Computed values

| Compound | Space group | Case | Functional | Distance between the Y-O neighbours that the load stretches most (at 0% shear strain) [Å] | Distance between the Y-O neighbours that the load stretches most (at 1.4% shear strain) [Å] | Distance between the Y-O neighbours that the load stretches most (at 3.5% shear strain) [Å] | Distance between the Y-O neighbours that the load stretches most (at 7% shear strain) [Å] | Distance between the Y-O neighbours that the load stretches most (at 10.5% shear strain) [Å] | Distance between the Y-O neighbours that the load stretches most (at 14% shear strain) [Å] |
|---|---|---|---|---|---|---|---|---|---|
| yttria | #206 | bixbyite-type, (011)[100] shear, remaining stresses relaxed | DFT (r2SCAN) | 2.336 | 2.347 | 2.364 | 2.398 | 2.439 | 2.487 |